the reaction Ni(EtCp)2(g) + 7/4 HCHO(g) → Ni(s) + 9/4 cyclo[C(CHCH3)CHCHCHCH](g) + 7/4 H2O(g) | ωB97M(2) with measured sublimation enthalpies (remark: the same calculation in ωB97M-V missed its lab check) | ΔrH(298 K): 0.58 eV
SiO2 on strained Si0.5Ge0.5(001), lattice-matched in-plane to Si, Si dangling bond (backed by two Si and one Ge, a centre of the Pb family) near the interface, 0.9 Å into the Si0.5Ge0.5 from interface 1, total charge 0, reaction: Si-H + H′2 → Si-H′ + HH′ | HSE06 (remark: one path at one site in one model; this method missed its lab check) | forward energy barrier: 2.50 eV
reaction Ru(CH2CHCH2)2(cod)* → Ru(CH2CHCH2)(CH2CCH2)(cod)* + H* on Ru(0001) precovered with 1.9 CH2CHCH2 per nm², 1.59 nm² cell, cod: 1,5-cyclooctadiene | rev-vdW-DF2 (remark: this method missed its lab check on clean surfaces' barriers; it binds differently on the clean surface) | transition-state energy relative to that on the clean surface, both referenced to the gas phase: 0.58 eV
surface-bound Ni(CH3CH(CH3)NCHCHNC(CH3)CH3) on Ni2Al3 (10-11), Al-terminated | RPBE//rev-vdW-DF2 (remark: the same calculation in rev-vdW-DF2 missed its lab check) | energy of formation from Ni(s), CH4(g), NH3(g) and H2(g): 8.40 eV